Q: What does r2SCAN give for RuPd4 (I4/m)?
A: The d ln μ/d ln V of the magnetic moment μ is 2.72 and the inverse volume compressibility is 181 GPa.

Q: What does r2SCAN + SOC give for Sr2MnTaO6 (I4/mmm)?
A: The manganese orbital moment m$_{orb}$ for S ∥ c is -0.032 μ_B and the Mn orbital magnetic moment (spin quantization axis along [1 −1 0]) is -0.006 μ_B.

Task: estimate the r2SCAN result for Sc$_2$Cr$_4$Ge$_3$C$_3$ (C2/c, no. 15).
Answer: E$_{form}$ -0.4 eV atom⁻¹

Task: estimate the r2SCAN result for BaCaZnS$_3$ (Cmcm, no. 63).
Answer: E$_g$ (r2SCAN, no SOC) 2.56 eV

Q: What does r2SCAN give for Ru2MnGa (P4/mmm)?
A: The 4d-projected electron count per Ru site in the occupied bands is 7.4, the occupied Ru 4d band centre relative to E$_F$ is -2.58 eV, the 3d-projected electron count per Mn site in the occupied bands is 5.5, the occupied Mn 3d band centre relative to E$_F$ is -2.84 eV, the 4s-projected electron count per Ga site in the occupied bands is 1.0 and the occupied Ga 4s band centre relative to E$_F$ is -7.49 eV.

Task: estimate the r2SCAN result for LaY2ScIn4 (R-3m).
Answer: DOS at E$_F$ 0.59 per eV per atom

Task: estimate the r2SCAN+U+rVV10 result for Cu2Fe2Br7 (C2/c).
Answer: main component V$_{zz}$ of the EFG tensor at Cu 8.80 ×10²¹ V/m², electric field gradient asymmetry η at the copper nucleus 0.47, magnitude of e²qQ/h at the Cu site 46.8 MHz, highest pure quadrupole resonance frequency of copper 24.2 MHz, main component V$_{zz}$ of the EFG tensor at Fe 15.3 ×10²¹ V/m² and electric field gradient asymmetry η at the iron nucleus 0.43

Task: estimate the r2SCAN result for La$_5$Cu$_{19}$P$_{12}$ (P-62m, no. 189).
Answer: PDOS(E$_F$) of lanthanum 5d orbitals per eV per atom of La 0.20, PDOS(E$_F$) of lanthanum 4f orbitals per eV per atom of La 0.085, PDOS(E$_F$) of copper 3d orbitals per eV per atom of Cu 0.14 and PDOS(E$_F$) of phosphorus 3p orbitals per eV per atom of P 0.35